First-principles data

r2SCAN+rVV10 on rev-vdW-DF2 geometries predicts that an ordered monolayer of the alkyne C8H6 (R-C≡CH → RCC* + ½ H2, R = phenyl) on pristine Au(111) (areal density 3.92 nm⁻², 2-molecule supercell) (remark: not checked against measurements; without the herringbone reconstruction) has an energy of reaction per attached molecule starting from the unfunctionalised substrate and the gas (negative if downhill) of -0.30 eV and a work function of the surface without the monolayer of 5.30 eV. BEEF-vdW on rev-vdW-DF2 geometries predicts that an ordered monolayer of the sulfonic acid C6H6O3S (R-SO3H → RSO3* + H*, R = phenyl, H* on a surface anion) on uncovered (110) surface of SnO$_2$ with the rutile structure (areal density 4.66 nm⁻², 2-molecule supercell) (remark: not checked against measurements; sensitive to the slab's thickness; not every molecule is bonded to the surface) has an energy of reaction per attached molecule starting from the unfunctionalised substrate and the gas (negative if downhill) of -1.72 eV.